Simulation summary

Task: estimate the ωB97M-V/SMD//B3LYP-D4 with 12 explicit outer waters result for the solution-phase exchange [Sb(OH)6]⁻ + H2O2 ⇄ [Sb(HO2)(OH)5]⁻ + H2O (solvent: water) (ligand, in any protonation state: peroxide) (remark: not checked against measurements, and ωB97M-V/SMD's mean absolute error on binding constants is 1.8 log units).
Answer: base-10 logarithm of the equilibrium constant at 25 °C 1.9 and standard Gibbs energy of reaction (ΔrG°) at 25 °C -10.6 kJ/mol

Q: What does r²SCAN-D4/SMD//B3LYP-D4 with no outer waters give for the complexation of aqueous [SnF3(OH)(H2O)2] by HF to form [SnF4(H2O)2] with loss of H2O (remark: not checked against measurements, and ωB97M-V/SMD's mean absolute error on binding constants is 8.1 log units)?
A: The base-10 logarithm of the equilibrium constant at 25 °C is 6.3.

Task: estimate the DLPNO-CCSD(T)/CBS//B3LYP-D4 plus ωB97M-V/SMD solvation with no outer waters result for the complexation of aqueous [As(OH)3] by C2H5NO2 to form [As(C2H4NO2)(OH)2] with loss of H2O (ligand, in any protonation state: glycinate) (remark: not checked against measurements, and ωB97M-V/SMD's mean absolute error on binding constants is 8.1 log units).
Answer: base-10 logarithm of the equilibrium constant at 25 °C -6.4

Q: What does ωB97M-V/SMD//B3LYP-D4 with 12 explicit outer waters plus a DLPNO-CCSD(T) correction found without them give for the displacement of 2 H2O from [Hf(OH)2(H2O)6]²⁺(aq) by H2O2(aq) to form [Hf(HO2)(OH)(H2O)5]²⁺(aq) (ligand, in any protonation state: peroxide) (remark: not checked against measurements, and ωB97M-V/SMD's mean absolute error on binding constants is 1.8 log units)?
A: The base-10 logarithm of the equilibrium constant at 25 °C is 6.0.

Task: estimate the PBE0-D3(BJ)/SMD//B3LYP-D4 with 12 explicit outer waters result for [Sn(OH)4(H2O)2](aq) + C2H8O7P2 ⇌ [Sn(C2H6O7P2)(OH)2(H2O)2](aq) + 2 H2O (ligand, in any protonation state: 1-hydroxyethane-1,1-diphosphonate) (remark: not checked against measurements, and ωB97M-V/SMD's mean absolute error on binding constants is 1.8 log units).
Answer: base-10 logarithm of the equilibrium constant at 25 °C 6.1

Q: What does PBE0-D3(BJ)/SMD//B3LYP-D4 with 12 explicit outer waters give for HF binding to [TiF(OH)(H2O)4]²⁺ in water (giving [TiF2(H2O)4]²⁺ + H2O) (remark: not checked against measurements, and ωB97M-V/SMD's mean absolute error on binding constants is 1.8 log units; a structure keeps a stray imaginary mode)?
A: The base-10 logarithm of the equilibrium constant at 25 °C is 0.2.

Task: estimate the PBE0-D3(BJ)/SMD//B3LYP-D4 with 12 explicit outer waters result for the complexation of aqueous [Ge(OH)4] by C2H4O3 to form [Ge(C2H2O3)(OH)2(H2O)] with loss of H2O (ligand, in any protonation state: glycolate) (remark: not checked against measurements, and ωB97M-V/SMD's mean absolute error on binding constants is 1.8 log units).
Answer: base-10 logarithm of the equilibrium constant at 25 °C 3.4

Q: What does DLPNO-CCSD(T)/CBS//B3LYP-D4 plus ωB97M-V/SMD solvation with no outer waters and a literature proton hydration energy give for the aqueous equilibrium [GeCl2(OH)2(H2O)] + Cl⁻ + H⁺ ⇌ [GeCl3(OH)] + 2 H2O (remark: not checked against measurements, and ωB97M-V/SMD's mean absolute error on binding constants is 8.1 log units)?
A: The base-10 logarithm of the equilibrium constant at 25 °C is 8.9.

Task: estimate the ωB97M-V/C-PCM//B3LYP-D4 with no outer waters result for the aqueous equilibrium [VOF2(HF)(H2O)2]⁺ + HF ⇌ [VOF2(HF)2(H2O)]⁺ + H2O (remark: not checked against measurements, and ωB97M-V/SMD's mean absolute error on binding constants is 8.1 log units).
Answer: base-10 logarithm of the equilibrium constant at 25 °C -11.0

Task: estimate the r²SCAN-D4/SMD//B3LYP-D4 with no outer waters result for the aqueous equilibrium [Si(OH)4] + HF ⇌ [SiF(OH)3] + H2O (remark: not checked against measurements, and ωB97M-V/SMD's mean absolute error on binding constants is 8.1 log units).
Answer: base-10 logarithm of the equilibrium constant at 25 °C 6.8

Task: estimate the ωB97M-V/SMD//B3LYP-D4 with 12 explicit outer waters result for the aqueous equilibrium [Ti(OH)4(H2O)2] + HCO3⁻ + H⁺ ⇌ [Ti(HCO3)(OH)3(H2O)2] + H2O (ligand, in any protonation state: carbonate) (remark: not checked against measurements, and ωB97M-V/SMD's mean absolute error on binding constants is 1.8 log units).
Answer: base-10 logarithm of the equilibrium constant at 25 °C 11.6 and standard Gibbs energy of reaction (ΔrG°) at 25 °C -66.3 kJ/mol

Q: What does ωB97M-V/SMD//B3LYP-D4 with 12 explicit outer waters plus a DLPNO-CCSD(T) correction found without them give for the aqueous equilibrium [TiO(H2O)5]²⁺ + NO3⁻ + H⁺ ⇌ [Ti(NO3)(OH)(H2O)4]²⁺ + H2O (ligand, in any protonation state: nitrate) (remark: not checked against measurements, and ωB97M-V/SMD's mean absolute error on binding constants is 1.8 log units)?
A: The base-10 logarithm of the equilibrium constant at 25 °C is -11.3.

Task: estimate the ωB97M-V/SMD//B3LYP-D4 with 12 explicit outer waters result for the displacement of 2 H2O from [Zr(OH)2(H2O)6]²⁺(aq) by C3H4O4(aq) to form [Zr(C3H3O4)(OH)(H2O)5]²⁺(aq) (ligand, in any protonation state: malonate) (remark: not checked against measurements, and ωB97M-V/SMD's mean absolute error on binding constants is 1.8 log units).
Answer: base-10 logarithm of the equilibrium constant at 25 °C 1.0 and standard Gibbs energy of reaction (ΔrG°) at 25 °C -5.5 kJ/mol

Q: What does ωB97M-V/SMD//B3LYP-D4 with no outer waters give for the complexation of aqueous [As(OH)3] by C2H4O2 to form [As(C2H3O2)(OH)2] with loss of H2O (ligand, in any protonation state: acetate) (remark: not checked against measurements, and ωB97M-V/SMD's mean absolute error on binding constants is 8.1 log units)?
A: The base-10 logarithm of the equilibrium constant at 25 °C is -2.8 and the standard Gibbs energy of reaction (ΔrG°) at 25 °C is 16.2 kJ/mol.

Q: What does r²SCAN-D4/SMD//B3LYP-D4 with no outer waters give for the reaction [VO2(H2O)4]⁺ + H2O2 ⇌ [VO(O2)(H2O)4]⁺ + H2O in aqueous solution (ligand, in any protonation state: peroxide) (remark: not checked against measurements, and ωB97M-V/SMD's mean absolute error on binding constants is 8.1 log units)?
A: The base-10 logarithm of the equilibrium constant at 25 °C is 9.1.

Task: estimate the ωB97M-V/SMD//B3LYP-D4 with 12 explicit outer waters result for the displacement of 2 H2O from [Zr(OH)2(H2O)6]²⁺(aq) by H2O2(aq) to form [Zr(O2)(H2O)6]²⁺(aq) (ligand, in any protonation state: peroxide) (remark: not checked against measurements, and ωB97M-V/SMD's mean absolute error on binding constants is 1.8 log units).
Answer: base-10 logarithm of the equilibrium constant at 25 °C 4.3 and standard Gibbs energy of reaction (ΔrG°) at 25 °C -24.4 kJ/mol

Task: estimate the DLPNO-CCSD(T)/CBS//B3LYP-D4 plus ωB97M-V/SMD solvation with no outer waters result for the substitution equilibrium [Sn(OH)6]²⁻ + C2H2O4 ⇄ [Sn(C2O4)(OH)4]²⁻ + 2 H2O in aqueous medium (ligand, in any protonation state: oxalate) (remark: not checked against measurements, and ωB97M-V/SMD's mean absolute error on binding constants is 8.1 log units).
Answer: base-10 logarithm of the equilibrium constant at 25 °C 23.7

Task: estimate the PBE0-D3(BJ)/SMD//B3LYP-D4 with no outer waters result for the aqueous equilibrium [WO4]²⁻ + HF ⇌ [WO3F(OH)]²⁻ (remark: not checked against measurements, and ωB97M-V/SMD's mean absolute error on binding constants is 8.1 log units).
Answer: base-10 logarithm of the equilibrium constant at 25 °C 3.6

Q: What does ωB97M-V/C-PCM//B3LYP-D4 with no outer waters give for ligand exchange between [MoO2(O2)2]²⁻ and H2O2 in water (yielding [MoO(O2)3]²⁻ + H2O) (ligand, in any protonation state: peroxide) (remark: not checked against measurements, and ωB97M-V/SMD's mean absolute error on binding constants is 8.1 log units)?
A: The base-10 logarithm of the equilibrium constant at 25 °C is 2.8.

Q: What does ωB97M-V/SMD//B3LYP-D4 with no outer waters give for the complexation of aqueous [MoO2(OH)2(H2O)] by C2H6O2 to form [MoO2(C2H5O2)(OH)(H2O)] with loss of H2O (ligand, in any protonation state: ethylene glycol) (remark: not checked against measurements, and ωB97M-V/SMD's mean absolute error on binding constants is 8.1 log units)?
A: The base-10 logarithm of the equilibrium constant at 25 °C is 1.5 and the standard Gibbs energy of reaction (ΔrG°) at 25 °C is -8.7 kJ/mol.

Task: estimate the ωB97M-V/SMD//B3LYP-D4 with no outer waters result for the reaction [VO(O2)(H2O)4]⁺ + H2O2 ⇌ [VO(H2O2)(O2)(H2O)3]⁺ + H2O in aqueous solution (ligand, in any protonation state: peroxide) (remark: not checked against measurements, and ωB97M-V/SMD's mean absolute error on binding constants is 8.1 log units).
Answer: base-10 logarithm of the equilibrium constant at 25 °C -4.9 and standard Gibbs energy of reaction (ΔrG°) at 25 °C 27.9 kJ/mol

Q: What does PBE0-D3(BJ)/SMD//B3LYP-D4 with 12 explicit outer waters give for the aqueous equilibrium [MoO4]²⁻ + C3H4O4 ⇌ [MoO3(C3H2O4)(H2O)]²⁻ (ligand, in any protonation state: malonate) (remark: not checked against measurements, and ωB97M-V/SMD's mean absolute error on binding constants is 1.8 log units)?
A: The base-10 logarithm of the equilibrium constant at 25 °C is 2.1.

Task: estimate the ωB97M-V/SMD//B3LYP-D4 with no outer waters result for ligand exchange between [Hf(OH)6]²⁻ and HF in water (yielding [HfF(OH)5]²⁻ + H2O) (remark: not checked against measurements, and ωB97M-V/SMD's mean absolute error on binding constants is 8.1 log units).
Answer: base-10 logarithm of the equilibrium constant at 25 °C 13.9 and standard Gibbs energy of reaction (ΔrG°) at 25 °C -79.6 kJ/mol

Task: estimate the DLPNO-CCSD(T)/CBS//B3LYP-D4 plus ωB97M-V/SMD solvation with no outer waters result for [Hf(OH)4(H2O)2](aq) + C5H8O2 ⇌ [Hf(C5H7O2)(OH)3(H2O)](aq) + 2 H2O (ligand, in any protonation state: acetylacetonate) (remark: not checked against measurements, and ωB97M-V/SMD's mean absolute error on binding constants is 8.1 log units).
Answer: base-10 logarithm of the equilibrium constant at 25 °C 7.1